First-principles data

Calculations on the reaction C6H18NSi2* → CH3* + C5H15NSi2* at a full inhibitor layer of hexamethyldisilazane (bound by SiMe3(NHSiMe3) → Si2C6H18N* + ½ H2; 1.7 per nm²) on pristine (100) surface of TiN (1.78 nm² periodic slab model) with transition-state theory on r²SCAN+rVV10 (remark: this method missed its lab check on layers' densities and losses; an unconfirmed saddle; the products may lie far above their lowest places; the saddle may be that of another motion; with estimated vibrations) yield a log10 of the back-reaction rate constant in s⁻¹ at 250 °C of 5.9.